r²SCAN run on PtCo3N (Pm-3m), +2% biaxial (001) strain at constant perpendicular cell length finished: electronic density of states near the Fermi level (within about 0.2 eV) = 0.751 states/eV per atom, spin polarization P close to the Fermi level = -78.32 %, max. atomic spin moment m_s = 1.817 μ_B, E(ε) − E(0) = 13.45 meV atom⁻¹, half-trace of the in-plane stress tensor (compression negative) = 9.305 GPa